θ-Al2O3 in C2/m, Ga on Al's site next to interstitial H, charge 0, spin 1/2, on the Al site with 4 O at a mean 1.77 Å, about C1 symmetry, nucleus: Al with 6 O at 1.82 to 2.02 Å, 4.32 Å from the atom with the most spin | r2SCAN on HSE06 geometries (remark: this charge is never the stable one; the isotropic part lacks core polarization) | isotropic ²⁷Al hyperfine coupling a 19.3 MHz | axial ²⁷Al hyperfine coupling b (A∥ = a + 2b) 1.48 MHz
polar Pca2₁ phase of ZrO2 with 6.25 cat.% Ba and compensating vacancies on 3.12% of O sites, Zr30Ba2O62 SQS (one configuration), (111) film strained biaxially by 0%, collective polarization reversal, anions crossing the cation planes, Pbcm-mediated | DFT-r2SCAN (remark: the same calculation in r2SCAN+rVV10 missed its lab check; real films switch at far lower fields) | intrinsic coercive field from the path's steepest slope (forward) 16.5 MV/cm | intrinsic coercive field from the path's steepest slope (backward) 14.6 MV/cm
amorphous SiO2 with 4.1 F atoms/nm², C atom (bonded to 3 H and C; one of 2 alike) of intact adsorbed Hf(MeCp)2Me(OMe), 0.69 nm⁻² coverage | HSE06 ΔSCF on r2SCAN+rVV10 geometries (remark: its lab check passed, but had no case like this; one small patch, and a learned potential made the glass; the surface is metastable, as it has a lower form; partly dissociated, with a bond stretched by over 18%) | core-level C 1s binding energy (from the vacuum level of the adsorbate-free surface, calibrated to one measured line) 290.75 eV
the gas-phase protolysis SiH2I2 + CH3SH → SiHI2SCH3 + H2 | ωB97X-D3(BJ) | activation entropy at 298 K and 1 bar (from separated reactants, singlet path) -162.2 J/(mol K) | zero-point contribution to the activation enthalpy (from separated reactants, singlet path) -3.6 kJ/mol
reaction Sc(MeCp)3* → Sc(MeCp)2* + (MeCp)* on Al/Sc-terminated Al3Sc(111) precovered with 6.9 H per nm², in-plane cell area 2.03 nm² | r2SCAN+rVV10//rev-vdW-DF2 (remark: the same calculation in rev-vdW-DF2 missed its lab check on clean surfaces' barriers; the surface itself rearranges; the barrier may be too high, as the path starts above the reactants' lowest state; the search may have missed a lower arrangement of the layer; no saddle was found on the path) | energy of the proposed path's top above the adsorbed reactant 0.52 eV
O vacancy in amorphous In-Ga-Sn-Zn oxide (In:Ga:Sn:Zn = 2:1:1:2) | HSE06 (relaxed in HSE06) (remark: a learned potential made the glass; not checked against measurements; the RPA puts such levels lower in energy; some of its traps are shallow in r2SCAN, and may ionise in a larger cell) | standard deviation over sites of the transition level (+2/0) 0.36 eV | standard deviation over sites of the transition level (+2/0, after any downhill hop at each charge) 0.30 eV | standard deviation over sites of the transition level (+2/0, with both charges kept at one site) 0.40 eV
ruthenium monosilicide (RuSi) in Pm-3m, W diffusion by exchange with a vacancy, substitutional on the Ru site, paired with V_Ru | RPBE on r2SCAN geometries (remark: the same calculation in r2SCAN missed its lab check; may not be converged with the cell's size) | activation energy of diffusion at a fixed vacancy concentration 3.45 eV
short-circuited NbN(111)/Pca2_1-Hf0.5Zr0.5O2(001)/NbN(111) heterostructure with each electrode terminated by its Nb plane, ordered alloy, 8 cation layers thick, NbN (NaCl structure) strained to the film's in-plane lattice, single-domain state, abrupt interfaces, polarization zero at cubic fluorite | LDA on r2SCAN+rVV10 geometries (remark: the same calculation in HSE06 missed its lab check; an electrode reconstructed; a band edge may be pinned at the Fermi level; electrons in the film probably pin an interface's barrier) | electron barrier (interface that the polarization points toward) 0.33 eV
a single W adatom on Cu(111) with Mg in a quarter of its top layer | transition-state theory on r2SCAN+rVV10 (remark: not checked against measurements; functionals disagree on its spin; the added element's arrangement is assumed; the prefactor is assumed, and may be tenfold off) | rate per path of exchange with a surface atom (25 °C) 0.017 s⁻¹ | rate per path of exchange with a surface atom (100 °C) 12 s⁻¹ | rate per path of exchange with a surface atom (250 °C) 21000 s⁻¹ | rate per path of exchange with a surface atom (400 °C) 1.3e+06 s⁻¹
4H-SiC in P63mc, P on Si's site next to interstitial O, 4H polytype, charge -1, Cs symmetry, local vibrational mode: the highest of 5, mostly of atoms other than the defect's O and P, in a phonon gap | DFT-r2SCAN (remark: its lab check passed, but had no case like this) | harmonic wavenumber 700 cm-1 | harmonic wavenumber (¹³C in place of ¹²C at a C 1.91 Å from the defect's P) 684 cm-1
AsH3/m-HfO2(-111), hydroxylated (terminal OH: 2.3 nm⁻², bridging OH: 2.3 nm⁻², H2O: 2.3 nm⁻²), coverage 0.76 × 10¹⁴ cm⁻², molecular state | r2SCAN+rVV10 | deformation energy of the surface 0.08 eV | deformation energy of the adsorbate 0.03 eV | interaction energy of the deformed adsorbate and surface -0.66 eV | nonlocal dispersion term of the adsorption energy -0.23 eV | zero-point energy change on adsorption 0.05 eV | highest harmonic wavenumber of the adsorbate 2257 cm-1
HfZrO4 in Pc, Al on Zr's site next to Y on Hf's site, polar orthorhombic phase, Hf and Zr in alternate (001) planes, charge -2 | DFT-r2SCAN (remark: such values missed their lab check) | initial-state O 1s binding-energy shift from the perfect crystal (one atom 3.0 Å from the defect's centre, the higher in value of 2 sorts there) -0.43 eV | initial-state O 1s binding-energy shift from the perfect crystal (one atom 3.1 Å from the defect's centre, the lower in value of 2 sorts there) -0.83 eV | initial-state O 1s binding-energy shift from the perfect crystal (one atom 3.1 Å from the defect's centre, the higher in value of 2 sorts there) -0.39 eV | initial-state O 1s binding-energy shift from the perfect crystal (one atom 3.4 Å from the defect's centre) -0.50 eV | initial-state O 1s binding-energy shift from the perfect crystal (one atom 3.8 Å from the defect's centre) -0.33 eV | initial-state O 1s binding-energy shift from the perfect crystal (one atom 3.9 Å from the defect's centre) -0.39 eV